A defect pair of calcium on the aluminum site and copper in an interstitial position (Ca$_{Al}$–Cu$_{i}$) in α-Al$_{2}$O$_{3}$ (charge +1, spin 1/2, about C1 symmetry, nucleus: Cu with 6 O at 1.86 to 2.03 Å and 2 Al at 2.23 to 2.27 Å, part of the defect and with the most spin) was studied in DD-PBE0 on HSE06 geometries (remark: transition-metal guests' couplings missed their lab check; much of the isotropic part may be the PAW potential's error; the orbital term is left out, and may be large), where its isotropic ⁶³Cu hyperfine coupling a equals -214 MHz.
Copper on the hafnium site (CuHf) in hafnon (HfSiO$_{4}$) (charge -2, spin 1/2, about C2v symmetry, nucleus: Cu with 4 O at 2.06 to 2.11 Å, part of the defect and with the most spin) was studied in DD-PBE0 on HSE06 geometries (remark: transition-metal guests' couplings missed their lab check; much of the isotropic part may be the PAW potential's error; the orbital term is left out, and may be large), where its isotropic ⁶³Cu hyperfine coupling a equals -258 MHz.
Within HSE06, a defect pair of nitrogen on the oxygen site and copper in an interstitial position (N$_{O}$–Cu$_{i}$) in monoclinic HfO$_{2}$ (charge -1, spin 1/2, on the O site with 4 Hf at a mean 2.20 Å, about C1 symmetry, nucleus: Cu with 3 O at 1.97 to 2.24 Å, 1 N at 2.11 Å and 6 Hf at 2.63 to 2.82 Å, part of the defect and with the most spin) (remark: transition-metal guests' couplings missed their lab check; this charge is never the stable one) is found to have an isotropic ⁶³Cu hyperfine coupling a of 1669 MHz and an axial ⁶³Cu hyperfine coupling b (A∥ = a + 2b) of 47.4 MHz.